When a Se(Sb) center in GaSb (No. 119) (doped at 1 in 16, biaxially strained by +3% in the (001) plane) is calculated with PET-OMat-S (machine-learned potential), the substitution energy E_sub is -0.35 eV. When a neutral Snᵢ center in SnSSe (No. 74) (24-atom supercell) is calculated with r2SCAN+rVV10, the calculated E_LUMO − E_HOMO is 0.000 eV. We ran LDA on Bi₂SeSCl₂ (No. 26) and found that its CBM effective mass is 0.39 m_0. When Hf2SnSiO8 (I-4m2) is calculated with AM05 (remark: doubtful: it includes the strain energy of another functional's geometry), the heat of formation is -2.72 eV atom⁻¹.